First-principles data

intermetallic Y2Pt3AuAl4 (space group P-4m2), neutral vacancy on the aluminum sublattice (site 1 of 3), 30-site supercell / r2SCAN+rVV10 / density of states N(E) averaged over approximately EF ± 0.4 eV: 0.534 states/eV per atom